Within DFT (r2SCAN), Zr4AuAs (P4/mcc, #124) is found to have a states at the Fermi level per eV per atom of its element (Zr 4d) of 0.82, a states at the Fermi level per eV per atom of its element (Au 5d) of 0.14, a states at the Fermi level per eV per atom of its element (As 4s) of 0.017 and a states at the Fermi level per eV per atom of its element (As 4p) of 0.12.
HfPt2Cu (Pmmn, #59) was studied in DFT (r2SCAN), where its states at the Fermi level per eV per atom of its element (Hf 5d) equals 0.59, its states at the Fermi level per eV per atom of its element (Pt 5d) equals 0.16 and its states at the Fermi level per eV per atom of its element (Cu 3d) equals 0.10.
BaAu10Sn (Pmmm, #47) was studied in DFT (r2SCAN), where its states at the Fermi level per eV per atom of its element (Ba 5d) equals 0.38, its states at the Fermi level per eV per atom of its element (Au 5d) equals 0.095, its states at the Fermi level per eV per atom of its element (Sn 5s) equals 0.068 and its states at the Fermi level per eV per atom of its element (Sn 5p) equals 1.14.
Ru3PtAl4 (Pmmm, #47) was studied in DFT (r2SCAN), where its states at the Fermi level per eV per atom of its element (Ru 4d) equals 0.99, its states at the Fermi level per eV per atom of its element (Pt 5d) equals 0.20 and its states at the Fermi level per eV per atom of its element (Al 3p) equals 0.13.